Simulation summary

GaScY [P4/nmm], (100) surface plane, 6.4 Å slab; PBEsol; density of electronic states g(E) within roughly 0.2 eV on either side of the Fermi level 1.605 states/eV per atom
HfGe2 [Cmcm], (100) surface plane, 9.5 Å slab; r2SCAN; density of electronic states g(E) within roughly 0.2 eV on either side of the Fermi level 0.484 states/eV per atom
Cu2AgLa8 [C2/m], (110) surface plane, 14.8 Å slab; HSE06; density of electronic states g(E) within roughly 0.2 eV on either side of the Fermi level 0.899 states/eV per atom
Hf2IrSi2 [Immm], (100) surface, 7.5 Å film; r2SCAN; density of electronic states g(E) within roughly 0.2 eV on either side of the Fermi level 0.655 states/eV per atom
NiPd2 [I4/mmm], (001) surface plane, 10.9 Å slab; PBEsol; density of electronic states g(E) within roughly 0.2 eV on either side of the Fermi level 1.483 states/eV per atom; spin polarisation of the electronic states near the Fermi level -69.74 %; largest local spin magnetic moment μ_spin 0.922 Bohr magnetons
CoHfGe [Pnma], (001) surface plane, 14.2 Å slab; LDA; density of electronic states g(E) within roughly 0.2 eV on either side of the Fermi level 0.873 states/eV per atom
HfZr2TiN4 [P-6m2], (11-20) surface, 4.6 Å film; HISS; density of electronic states g(E) within roughly 0.2 eV on either side of the Fermi level 0.512 states/eV per atom
RhIr2 [I41/amd], (001) surface plane, 22.9 Å slab; optB86b-vdW; density of electronic states g(E) within roughly 0.2 eV on either side of the Fermi level 1.134 states/eV per atom